elementary step cyclo[C(C(CH2)(CH3))CHCHC(CH3)CHCH]* + O* -> cyclo[C(C(CH2)2)CHCHC(CH3)CHCH]* + OH* on the Ru(10-15) surface
functional: optB88-vdW//rev-vdW-DF2
remark: the same calculation in rev-vdW-DF2 missed its lab check
activation energy relative to the separately adsorbed reactants: 1.52 eV

non-crystalline InGaZnO4 formed by cooling at 3 kelvin per picosecond, O atom (bonded to 1 In, 1 Ga and 1 Zn; 3.91 Å from the defect) (the higher in coupling of 2 such) at an O vacancy (charge +2; the missing O was bonded to 2 In and 1 Zn; nearest metals In at 2.2 Å, Zn at 2.5 Å, Ga at 2.9 Å, In at 3.4 Å and Zn at 3.5 Å)
functional: HSE06 on r²SCAN geometries
remark: such values missed their lab check; a learned potential made the glass
nuclear quadrupole coupling constant C_Q of ¹⁷O: 5.13 MHz

non-crystalline SiO2 with 4.1 surface OH groups per square nanometer, reaction O-H* + AlMe3 → O-AlMe2* + CH4 (AlMe3 = trimethylaluminium) at a full inhibitor layer of bis(dimethylamino)dimethylsilane (bound by SiMe2(NMe2)2 + H* → SiC4H12N* + C2H7N; 2.1 per nm²), less one molecule per cell,, A = 1.45 nm² per cell
functional: rev-vdW-DF2//r²SCAN+rVV10
remark: not checked against measurements; one patch of a glass that a learned potential made; the reference layer relaxed to a lower form; the slab has a lower form
ΔE‡ relative to the separated reactants: -0.27 eV
transition-state energy relative to the adsorbed state: 0.74 eV
ΔETS, inhibited minus uninhibited surface, each at its best site: 0.52 eV
reaction energy from the separated reactants to the adsorbed products: -1.95 eV
reaction energy from the separated reactants to the separated products: -1.80 eV

bare Mo(110), reaction MoO2Cl2 → MoO2Cl* + Cl* at a full inhibitor layer of pivalic acid (bound by tBuCOOH → C5H9O* + O* + ½ H2; 2.6 per nm²), less one molecule per cell,, 1.54 nm² cell
functional: r²SCAN+rVV10
remark: not checked against measurements
reaction energy from the separated reactants to the adsorbed products: -4.90 eV

monoclinic HfO2 (P21/c), Te on O's site, on the O site with 4 Hf neighbours at a mean 2.20 Å, net spin 0 μB at charge +4 and 1 μB at charge +3
functional: HISS
remark: it has rearranged away from the named sites; one charge is never the lowest (negative U); an unsure charge correction; such values missed their lab check
emission FWHM at 0 K for electron capture in charge state +4: 0.54 eV